Computed values

4H-SiC, Be_{Si}-Cl_{C}, 4H polytype, charge 0, spin 1/2, on the hexagonal site of C and the quasi-cubic site of Si, about C1 symmetry, nucleus: Si with 3 C at 1.83 Å, 1 Cl at 2.50 Å and 3 Si at 2.63 to 2.65 Å, with the most spin / DFT-HSE06 (remark: the isotropic part lacks core polarization) / ²⁹Si principal hyperfine coupling constant (smallest in magnitude) -59.5 MHz / ²⁹Si A-tensor principal component of second-largest magnitude -59.6 MHz / ²⁹Si HF tensor principal value Aii (largest in magnitude) -197 MHz